DFT results

PBE run on Rb2ScTa2O8 (space group P4/mmm) finished: formation energy = -2.32 eV/atom
r²SCAN run on monoclinic ScCu₂GaO₄ (space group No. 12) (remark: doubtful: it includes the strain energy of another functional's geometry) finished: formation energy = -2.04 eV/atom
PET-OMat-S (machine-learned potential) run on CdZnS2 (space group P-4m2) finished: formation energy = -0.72 eV/atom
PBEsol run on trigonal Ti₂PbCN₂ (space group No. 156) finished: formation energy = -0.63 eV/atom
r²SCAN run on rhombohedral ordered AgCl₀.₅I₀.₅ (space group No. 166) (remark: doubtful: it includes the strain energy of another functional's geometry) finished: formation energy = -0.48 eV/atom
PBE run on hexagonal Au₃Ag₃Sn₂ (space group No. 187) finished: formation energy = -0.05 eV/atom
r²SCAN run on rhombohedral SrSc₂TiO₆ (space group No. 155) finished: formation energy = -3.39 eV/atom
PBE+U run on triclinic Cs₄NiGe₂O₇ (space group No. 2) finished: formation energy = -1.91 eV/atom
revTPSS run on orthorhombic AuBiCl₄ (space group No. 65) (remark: doubtful: it includes the strain energy of another functional's geometry) finished: formation energy = -0.55 eV/atom
r²SCAN run on tetragonal TiWO₅ (space group No. 107) finished: formation energy = -2.56 eV/atom
rev-vdW-DF2 run on tetragonal NbV₄Si₃ (space group No. 140) finished: formation energy = -0.46 eV/atom
PBE run on hexagonal ReSeTe (space group No. 187) (remark: doubtful: it includes the strain energy of another functional's geometry) finished: formation energy = 0.13 eV/atom
r²SCAN+rVV10 run on tetragonal Cu₂GeO₄ (space group No. 121) (remark: doubtful: it includes the strain energy of another functional's geometry) finished: formation energy = -1.09 eV/atom
LAK run on WIr3O8 (space group R-3) (remark: doubtful: it includes the strain energy of another functional's geometry) finished: formation energy = -1.28 eV/atom
PBE run on trigonal ordered In₀.₅Ga₀.₅As (space group No. 156) finished: formation energy = -0.26 eV/atom
PBE run on hexagonal RhCu (space group No. 187) finished: formation energy = 0.09 eV/atom
PET-OMat-S (machine-learned potential) run on trigonal HgZn₃S₃Se (space group No. 156) finished: formation energy = -0.59 eV/atom
PET-OMat-S (machine-learned potential) run on trigonal RuCo₂Si₆ (space group No. 164) finished: formation energy = -0.38 eV/atom
PBE run on trigonal NbSiC₂ (space group No. 156) (remark: doubtful: it includes the strain energy of another functional's geometry) finished: formation energy = 0.01 eV/atom
PBE run on InNbS4 (space group R-3m) (remark: doubtful: it includes the strain energy of another functional's geometry) finished: formation energy = -0.50 eV/atom
PET-OMAD-S (machine-learned potential) run on rhombohedral Si₂CGe (space group No. 160) finished: formation energy = 0.30 eV/atom
SCAN run on In4Ga3Sb7 (space group R3m), R3m order with 14% unlike pairs (remark: doubtful: it includes the strain energy of another functional's geometry) finished: formation energy = -0.15 eV/atom
PET-MAD-S 1.6 (machine-learned potential) run on rhombohedral Sc₄In₃N₇ (space group No. 166), ordering with R-3m symmetry, 14% of pairs unlike finished: formation energy = -1.24 eV/atom
PBEsol+D3(BJ) run on CdBr₂, 2D sheet finished: formation energy = -1.02 eV/atom
PBE run on monoclinic SnGe₂SiO₈ (space group No. 5) finished: formation energy = -1.69 eV/atom
PBE+D3(BJ) run on monoclinic SnSSe (space group No. 12) finished: formation energy = -0.46 eV/atom
BLYP run on rhombohedral In₃GaScN₅ (space group No. 160) (remark: doubtful: it includes the strain energy of another functional's geometry) finished: formation energy = -0.43 eV/atom
WC run on TaAl (space group P4/mmm) finished: formation energy = -0.22 eV/atom; vs expt.: TaAl (phase not stated): formation enthalpy = -19.2 kcal/mol (298 K)
MACE-MPA-0 (machine-learned potential) run on orthorhombic Fe₄PtNi₃ (space group No. 65) finished: formation energy = -0.09 eV/atom
r²SCAN run on cubic GeFe₂O₄ (space group No. 227) (remark: doubtful: it includes the strain energy of another functional's geometry) finished: formation energy = -1.54 eV/atom
PET-MAD-S 1.6 (machine-learned potential) run on ZrSi5Ge6 (space group P3m1) finished: formation energy = 0.09 eV/atom
WC run on InSbSeTe₂, 2D sheet (remark: doubtful: it includes the strain energy of another functional's geometry) finished: formation energy = -0.20 eV/atom